{"compound": "(001)-oriented AgScHfSe₄ surface", "space_group": "P4₁22", "method": "r2SCAN meta-GGA", "surface energy per unit area [J m⁻²]": 0.52}
{"compound": "(111)-oriented Zr₁₆AsO₃₁ surface", "space_group": "P1", "method": "r2SCAN meta-GGA", "surface energy per unit area [J m⁻²]": 1.02}
{"compound": "(111̄)-oriented CuNbO₃ surface", "space_group": "C2/m", "method": "r2SCAN+U", "surface energy per unit area [J m⁻²]": 0.51}
{"compound": "(120)-oriented ordered Sn₀.₀₂₅Ge₀.₆₂₅Si₀.₃₅ surface", "space_group": "P4̄", "method": "r2SCAN meta-GGA", "remark": "may be polar", "surface energy per unit area [J m⁻²]": 1.34}
{"compound": "(011̄2)-oriented Mo₅Ga surface", "space_group": "P3̄m1", "method": "r2SCAN meta-GGA", "surface energy per unit area [J m⁻²]": 2.60}
{"compound": "(001)-oriented ScSbO₃ surface", "space_group": "Pnma", "method": "r2SCAN meta-GGA", "surface energy per unit area [J m⁻²]": 0.24}
{"compound": "TaO", "space_group": "P-62m", "system": "(11-21) surface", "method": "r2SCAN meta-GGA", "surface energy per unit area [J m⁻²]": 0.06}
{"compound": "(101)-oriented ReOsSi₂P surface", "space_group": "Pbcn", "method": "r2SCAN meta-GGA", "surface energy per unit area [J m⁻²]": 2.40}
{"compound": "(0001)-oriented Ni₂Si surface", "space_group": "P3̄m1", "system": "spin-paired calculation", "method": "r2SCAN meta-GGA", "surface energy per unit area [J m⁻²]": 1.63}
{"compound": "(101)-oriented CsZn₄Ga₃Al₂Te₃Se₉ surface", "space_group": "P1", "method": "r2SCAN+rVV10", "surface energy per unit area [J m⁻²]": 0.56}
{"compound": "(103)-oriented Pt₂TlSi surface", "space_group": "Pmmn", "method": "DFT (PBEsol)", "surface energy per unit area [J m⁻²]": 0.92}
{"compound": "NaNbSeS", "space_group": "P63mc", "system": "(10-11) surface", "method": "r2SCAN+rVV10", "remark": "may be polar", "surface energy per unit area [J m⁻²]": 1.11}
{"compound": "Aurivillius-phase SrBi2Ta2O9", "space_group": "Cmc21", "system": "(100) surface", "method": "r2SCAN meta-GGA", "surface energy per unit area [J m⁻²]": 0.95}
{"compound": "(110)-oriented Mg₁₅BeSi₁₆As₂₄P₈ surface", "space_group": "P1", "method": "r2SCAN meta-GGA", "surface energy per unit area [J m⁻²]": 0.79}
{"compound": "(102)-oriented ZnSiN₂ surface", "space_group": "P4̄2c", "method": "r2SCAN meta-GGA", "remark": "may be polar", "surface energy per unit area [J m⁻²]": 2.48}
{"compound": "(123)-oriented NaCu₂SbS₄ surface", "space_group": "I4̄", "method": "r2SCAN+rVV10", "remark": "may be polar", "surface energy per unit area [J m⁻²]": 0.44}
{"compound": "(111)-oriented Hf₂TaSi₂ surface", "space_group": "P4/mbm", "method": "r2SCAN meta-GGA", "surface energy per unit area [J m⁻²]": 2.47}
{"compound": "(110)-oriented Cr23C6-type Fe₂₃B₆ surface", "space_group": "Fm3̄m", "method": "r2SCAN meta-GGA", "surface energy per unit area [J m⁻²]": 2.57}
{"compound": "(310)-oriented Tl₄TiO₄ surface", "space_group": "I4̄", "method": "r2SCAN+rVV10", "surface energy per unit area [J m⁻²]": 0.29}
{"compound": "(111)-oriented Ca₃Sc₄O₉ surface", "space_group": "C2/m", "method": "DFT (PBEsol)", "surface energy per unit area [J m⁻²]": 1.39}
{"compound": "(211)-oriented CsSr₃Zn₃Si₂₀ surface", "space_group": "P4₂/mmc", "method": "r2SCAN meta-GGA", "surface energy per unit area [J m⁻²]": 0.91}
{"compound": "(111)-oriented TiTa₂WP₄ surface", "space_group": "Pmm2", "method": "r2SCAN meta-GGA", "surface energy per unit area [J m⁻²]": 2.23}
{"compound": "(011)-oriented SrPtO₃ surface", "space_group": "Pnma", "method": "r2SCAN meta-GGA", "remark": "may be polar", "surface energy per unit area [J m⁻²]": 1.34}
{"compound": "(102)-oriented HfZr₂O₆ surface", "space_group": "P4₂/nmc", "method": "r2SCAN meta-GGA", "surface energy per unit area [J m⁻²]": 1.41}